Computed values

At the r²SCAN level, an O atom (bonded to 1 In, 2 Ga and 1 Zn; 3.97 Å from the defect) at interstitial H (charge +1; as a hydroxyl; nearest metals Zn at 2.4 Å, Zn at 2.4 Å, Zn at 2.5 Å, In at 2.8 Å and Ga at 2.8 Å) in amorphous In-Ga-Zn-O (In:Ga:Zn = 1:3:6) (remark: such values missed their lab check; a learned potential made the glass; includes a lasting rearrangement of the glass) shows a ¹⁷O quadrupolar coupling constant C_Q of -1.96 MHz and a quadrupolar asymmetry of 0.89.
According to LAK on r²SCAN geometries, an O atom (bonded to 3 In; 3.34 Å from the defect) at interstitial H (charge -1; as a hydroxyl; nearest metals In at 2.4 Å, In at 2.6 Å, In at 2.6 Å, In at 2.9 Å and In at 2.9 Å) in In$_{2}$O$_{3}$ with an amorphous structure (remark: such values missed their lab check; a learned potential made the glass; it may ionize in a larger cell; metals trap two of the electrons, and in HSE06 such forms are almost never as stable as charge +1; includes a lasting rearrangement of the glass) has a ¹⁷O quadrupolar coupling constant C_Q of 3.88 MHz.
At the r²SCAN level, an O atom (bonded to 1 In and 2 Ga; 3.23 Å from the defect) at an O vacancy with one H 2.3 Å away (charge -1; as H on metal; the missing O was bonded to 1 In and 3 Ga; the metals nearest to the vacant site are Ga at 1.6 Å, Ga at 1.7 Å, Ga at 2.3 Å, In at 2.7 Å and Ga at 3.3 Å) in amorphous In-Ga oxide (In:Ga = 1:2) (remark: such values missed their lab check; a learned potential made the glass; metals trap two of the electrons, and in HSE06 such forms are almost never as stable as charge +1) shows a ¹⁷O quadrupolar coupling constant C_Q of 5.45 MHz and a quadrupolar asymmetry of 0.41.
At the r²SCAN level, an O atom (bonded to 3 Ga at 1.89 to 1.95 Å) in amorphous In-Ga oxide (In:Ga = 1:5) (defect-free, quenched sample 5) (remark: such values missed their lab check; a learned potential made the glass) shows a ¹⁷O quadrupolar coupling constant C_Q of 6.42 MHz and a quadrupolar asymmetry of 0.12.
At the r²SCAN level, an O atom (bonded to 1 In and 3 Zn; 2.58 Å from the defect) at an O vacancy holding one H (charge -1; as H on metal; the missing O was bonded to 2 In and 1 Zn; nearest metals In at 1.7 Å, Zn at 1.8 Å, In at 2.6 Å, Zn at 2.8 Å and In at 3.0 Å) in a-InZnO (In:Zn = 1:5) (remark: such values missed their lab check; a learned potential made the glass; it may ionize in a larger cell; metals trap two of the electrons, and in HSE06 such forms are almost never as stable as charge +1; the sign means little, as η is near 1) shows a ¹⁷O quadrupolar coupling constant C_Q of -3.19 MHz and a quadrupolar asymmetry of 0.92.
According to r²SCAN, an O atom (bonded to 2 Ga and 2 Zn at 1.87 to 2.17 Å) in a-GaZnO (Ga:Zn = 2:1) (defect-free, melt-quenched sample 5) (remark: such values missed their lab check; a learned potential made the glass) has a ¹⁷O quadrupolar coupling constant C_Q of -4.45 MHz and a quadrupolar asymmetry of 0.17.
At the r²SCAN level, an O atom (bonded to 4 Zn; 3.32 Å from the defect) at interstitial H (charge -1; as H on metal; nearest metals Zn at 1.6 Å, Zn at 1.7 Å, Zn at 2.7 Å, Zn at 2.9 Å and Zn at 3.0 Å) in a-GaZnO (Ga:Zn = 1:5) (remark: such values missed their lab check; a learned potential made the glass; usually not the lowest form at this charge; includes a lasting rearrangement of the glass; the sign means little, as η is near 1) shows a ¹⁷O quadrupolar coupling constant C_Q of 2.57 MHz and a quadrupolar asymmetry of 0.93.
According to LAK on r²SCAN geometries, an O atom (bonded to 4 In; 2.41 Å from the defect) at interstitial H (charge +1; as a hydroxyl; nearest metals In at 2.4 Å, In at 2.4 Å, In at 2.7 Å, Ga at 2.7 Å and Ga at 2.9 Å) in a-InGaO (In:Ga = 2:1) (remark: such values missed their lab check; a learned potential made the glass) has a ¹⁷O quadrupolar coupling constant C_Q of 1.85 MHz.
At the r²SCAN level, an O atom (bonded to 2 Ga and 1 Zn at 1.81 to 2.27 Å) in a-GaZnO (Ga:Zn = 5:1) (defect-free, melt-quenched sample 6) (remark: such values missed their lab check; a learned potential made the glass; the sign means little, as η is near 1) shows a ¹⁷O quadrupolar coupling constant C_Q of -3.71 MHz and a quadrupolar asymmetry of 0.90.
At the r²SCAN level, an O atom (bonded to 2 Ga and 1 Zn at 1.83 to 1.96 Å) in a-GaZnO (Ga:Zn = 1:1) (defect-free, melt-quenched sample 3) (remark: such values missed their lab check; a learned potential made the glass) shows a ¹⁷O quadrupolar coupling constant C_Q of 5.38 MHz and a quadrupolar asymmetry of 0.67.
At the HSE06 on r²SCAN geometries level, an O atom (bonded to 1 In and 3 Zn; 4.00 Å from the defect) at interstitial H (charge +1; as a hydroxyl; nearest metals Zn at 2.3 Å, Zn at 2.4 Å, Zn at 2.5 Å, In at 2.6 Å and Zn at 2.7 Å) in amorphous In-Zn oxide (In:Zn = 1:2) (remark: such values missed their lab check; a learned potential made the glass; includes a lasting rearrangement of the glass) shows a ¹⁷O quadrupolar coupling constant C_Q of 0.87 MHz.
According to r²SCAN, an O atom (bonded to 2 In and 2 Zn at 1.91 to 2.33 Å) in amorphous In-Ga-Zn-O (In:Ga:Zn = 2:1:1) (defect-free, melt-quenched sample 8) (remark: such values missed their lab check; a learned potential made the glass) has a ¹⁷O quadrupolar coupling constant C_Q of 3.21 MHz and a quadrupolar asymmetry of 0.69.